BaPdIn2 [Cmcm] by PBEsol => calculated band gap 0.0 eV
MgZrCu [P4/nmm], on the lattice of MgZrAg by r2SCAN => room-temperature resistivity 19 μΩ-cm
AlN [P63/mmc] by PET-OMat-S+D3(BJ) (machine-learned potential) => directionally averaged lattice thermal conductivity κL at 300 K 52.27 W/m-K, phonon thermal conductivity κph in the plane normal to c at 300 K 39.76 W/m-K, c-axis κ_lat at 300 K 77.28 W/m-K, average lattice thermal conductivity of the isotopically pure crystal at 300 K 52.30 W/m-K [experiment: AlN (P63mc): thermal conductivity = 170 W/(m K) (packaging material); AlN (hexagonal, P63mc): thermal conductivity = 285 W/(m K)]
Ga₂AlB₂N₅ [Imm2], at 6 GPa by optB88-vdW => volume per atom 9 Å3/atom
LaCu2Ge2 [I4/mmm] by HISS+SOC => calculated band gap 0.0 eV
Na4BrF3 [Pm-3m] by LDA (remark: doubtful: it includes the strain energy of another functional's geometry) => enthalpy of mixing ΔH_mix from the Fm-3m end members NaF and NaBr 232.1 meV per atom
LaZn2AlGe [Imm2] by PBEsol => room-temperature resistivity 36 μΩ-cm
zirconium(IV) sulfide [R-3m] by optB88-vdW => volume per atom 23 Å3/atom
MgZnTe2 [P-4m2], 2 + 2 superlattice by PBEsol => volume per atom 31 Å3/atom
dinickel boride [I4/mcm] by AM05 => DOS near EF (about ±0.2 eV) 0.611 states/eV per atom
LiVO3 [Cm] by PBEsol => εs 5 [experiment: LiVO3 (C2/c): static permittivity = 20 (single crystal, along Z)]
Ti₄In₃ [P6/mmm] by MACE-MPA-0 (machine-learned potential) => lowest zone-center optical phonon frequency (negative if imaginary) 48.48 cm^-1
In₃GaAs₄ [P3m1] by r2SCAN => lowest zone-center optical phonon frequency (negative if imaginary) 37.70 cm^-1, directionally averaged lattice thermal conductivity κL at 300 K 16.09 W/m-K, phonon thermal conductivity κph in the plane normal to c at 300 K 16.45 W/m-K, c-axis κ_lat at 300 K 15.38 W/m-K, average lattice thermal conductivity of the isotopically pure crystal at 300 K 16.16 W/m-K [experiment: Ga0.25In0.75As (alloy, F-43m): thermal conductivity = 0.08 W/(cm K), or 8 W/(m K) (polycrystal, 300 K)]
Gd₃GaO [Pm-3m], -3.6% uniaxial strain along [001], other dimensions held by HSE06 (remark: not the ground state) => DOS near EF (about ±0.2 eV) 0.434 states/eV per atom, spin polarization near the Fermi level 30.90 %, largest single-site spin moment (m_max) 7.157 μ_B, strain-induced change in total energy 13.51 meV per atom, uniaxial stress (tension positive) -5.623 GPa
L12 Pt₃Ag [Pm-3m] by AM05 => DOS near EF (about ±0.2 eV) 0.870 states/eV per atom
Ga₃PSb₂ [P3m1], at 1 GPa by r²SCAN+D3(BJ) => DOS near EF (about ±0.2 eV) 0.029 states/eV per atom
NbV3CN3 [P3m1], on the lattice of NbW3CN3 by r2SCAN (remark: doubtful: the average over energy may be far from the value at the Fermi level itself, and can even change the other way) => DOS near EF (about ±0.2 eV) 0.532 states/eV per atom
HgGaSSe [R3m] by vdW-DF2 => volume per atom 29 Å3/atom
Rb₂PdF₃Br [Amm2] by r2SCAN (remark: doubtful) => harmonic mean of the directional hole effective masses 2.392 m₀
Hf3TiC4 [Pmmm] by r²SCAN-L (remark: doubtful: it includes the strain energy of another functional's geometry) => ΔEf -1.1 eV per atom
ScNi4Au [F-43m], +1.2% uniaxial strain along [111] by PBEsol => DOS near EF (about ±0.2 eV) 1.070 states/eV per atom, strain-induced change in total energy 1.384 meV per atom, uniaxial stress (tension positive) 2.893 GPa
LiIrTe₂ [P-3m1], +4.5% shear strain between [11-20] and [1-100] by B1WC => strain-induced change in total energy 7.661 meV per atom, tangential stress 2.575 GPa
InAl₄N₅ [Imm2] by PBEsol => polycrystalline P-wave velocity 8.669 km/s, vt (polycrystal) 4.882 km/s, Debye temperature from elastic constants 719.9 K
Ba₄CaO₅ [I4/m] by rigid-ion Morse (force field) => incompressibility 63 GPa
Zr₂As₂S [I4/mmm] by mTASK => calculated band gap 0.0 eV
MgSc₂Ir [Fm-3m] by r2SCAN => room-temperature resistivity 46 μΩ-cm
Ca₂GeSe₄ [Ama2], on the lattice of Sr2GeSe4 by r2SCAN => εs 15
barium gallate [I4₁/a] by SevenNet-l3i5 (machine-learned potential) (remark: without LO-TO splitting) => highest phonon wavenumber at q = 0 (without LO–TO splitting) 623 cm^-1
BaMgYWO6 [Cm] by r2SCAN (remark: without LO-TO splitting) => highest phonon wavenumber at q = 0 (without LO–TO splitting) 779 cm^-1
scandium(III) telluride [C2/c] by r2SCAN => highest Gamma-point phonon wavenumber of the calculated cell 258.6 cm^-1
CuGeSb [P2₁3] by MACE-MPA-0 (machine-learned potential) => volume per atom 20 Å3/atom
OsOCl₂ [Immm] by vdW-DF-cx (remark: without LO-TO splitting) => highest phonon wavenumber at q = 0 (without LO–TO splitting) 885 cm^-1